DFT results

[r2SCAN on HSE06 geometries] cubic Y2O3 (Ia-3), Hf on Y's site next to N on O's site, charge +1, spin 1/2, on the Y site with 6 O at a mean 2.28 Å, about C1 symmetry, nucleus: Hf with 5 O at 2.10 to 2.18 Å and 1 N at 2.14 Å, part of the defect, 2.14 Å from the atom with the most spin: Voronoi spin population of the atom = -0.018 electrons
[r2SCAN+rVV10] GaMe3 adsorbed on bare WC(0001), ending in W, molecular adsorbate, areal density 1.14 nm⁻² (remark: at best metastable, as a reacted form is lower in r2SCAN+rVV10): shortest bond from adsorbate Ga to surface W = 2.71 Å, shortest bond from adsorbate C to surface W = 2.64 Å, shortest bond from adsorbate H to surface W = 2.21 Å, largest change in gallium-carbon bond length on adsorption = 0.050 Å, largest change in carbon-hydrogen bond length on adsorption = 0.024 Å
[r2SCAN+rVV10//rev-vdW-DF2] reaction NiCl2* + H* → NiCl* + HCl* on Ni-terminated δ-Ni2Si(100) (axes b < a < c) precovered with 11.5 H per nm², slab cell with a surface area of 1.05 nm² (remark: the same calculation in rev-vdW-DF2 missed its lab check on clean surfaces' barriers; the layer rearranges into a higher form than its reference, and a lower one may exist; the path's real top is probably higher; only an estimate, as no saddle converged): E_act vs. separately adsorbed reactants = 0.62 eV, ΔΔE_TS (covered − clean, each vs. gas phase) = 0.91 eV
[PBEsol ΔSCF on r2SCAN+rVV10 geometries] bare β-Si3N4(10-10), C atom (in CH3Al; bonded to 3 H and Al) of reacted AlMe3 (split into CH3Al (on N) and 2 × CH3 (on Si)), coverage 0.76 per nm² (remark: its lab check passed, but had no case like this; other products may be lower): EB(C 1s) (adsorbate-free surface E_vac = 0, calibrated to one experimental line) = 289.86 eV
[DFT (r2SCAN)] zincblende InP, phosphorus self-interstitial (P_{i}), charge 0, Cs symmetry, local vibrational mode: the 2nd highest of 3 found about its light atoms, in a phonon gap: E_kin(atom)/E_kin(mode) for one P at 2.13 Å from the defect P = 0.46, fractional contribution of the defect's phosphorus atom to the kinetic energy of the mode = 0.27, squared amplitude of the normalized mass-weighted eigenvector on an In atom close to the defect = 0.08, modal KE fraction (In neighbour, 2.44 Å from defect P) = 0.06, angle between ⟨100⟩ and the displacement of the defect P atom = 25 degrees
[HSE06 on r2SCAN geometries] amorphous Ga-Zn oxide (Ga:Zn = 5:1), O atom (bonded to 2 Ga and 1 Zn; 3.86 Å from the defect) at interstitial H (charge -1; as H on metal; nearest metals Zn at 1.6 Å, Ga at 1.7 Å, Ga at 3.0 Å, Ga at 3.1 Å and Ga at 3.6 Å) (remark: such values missed their lab check; a learned potential made the glass; usually not the lowest form at this charge): oxygen-17 quadrupolar coupling C_Q = 4.11 MHz
[DFT (r2SCAN)] regular Si atom (as a self-trapping site) near the interface of SiO2 on Si(110), 4.0 Å into the amorphous SiO2 from interface 2, at a site bonded to 4 O, Fermi level at the VBM of Si (remark: one site in one model; not checked against measurements): energy to form charge state 0 from the neutral as-built site = 0.00 eV
[DFT (r2SCAN)] AuAl2 (Fm-3m, cubic), Ag impurity, rich limits from the elemental reference phases or the onset of spontaneous vacancy formation, neglecting secondary compound phases (remark: this method missed its lab check): equilibrium activation energy Q for diffusion via Al vacancies in the Au-rich limit, measured from its lowest-energy site = 2.12 eV, Q (V_Al mechanism, equilibrium, Al-rich, from the most stable site) = 4.00 eV